Computed values

the reaction cyclo[C(CH2CH3)(SiCl)CHCHCHCH]* → (EtCp)* + SiCl* on Si-terminated CoSi2(111)
functional: optB88-vdW//rev-vdW-DF2
remark: not checked against measurements
energy change of the surface reaction, each species adsorbed on its own: 0.02 eV